Calculations on FeCo2Ni (I-4m2) with PBEsol+DMFT yield a maximum long-time d-shell magnetic moment in the paramagnetic phase of 1.947 Bohr magnetons and a largest instantaneous d-electron local moment of 2.436 Bohr magnetons.
Calculations on Co2Pt7 (P-31m) with PBEsol+DMFT yield a maximum long-time d-shell magnetic moment in the paramagnetic phase of 1.682 Bohr magnetons and a largest instantaneous d-electron local moment of 1.932 Bohr magnetons.